compound; case; functional; remark; result
amorphous In-Zn oxide (In:Zn = 2:1); "O atom (bonded to 2 In and 2 Zn; 3.97 Å from the defect) at interstitial H (charge +1; as a hydroxyl; nearest metals Zn at 2.5 Å, In at 2.6 Å, In at 2.6 Å, Zn at 2.7 Å and In at 2.8 Å)"; r²SCAN; "such values missed their lab check; a learned potential made the glass"; "quadrupole coupling C_Q of ¹⁷O -2.33 MHz; field-gradient asymmetry η 0.64"
Ga-Zn-O in the amorphous phase (Ga:Zn at. ratio 1:5); O atom (bonded to 1 Ga and 3 Zn at 1.86 to 2.16 Å), quenched, defect-free, sample ID 6; LAK on r²SCAN geometries; "such values missed their lab check; a learned potential made the glass"; quadrupole coupling C_Q of ¹⁷O 2.52 MHz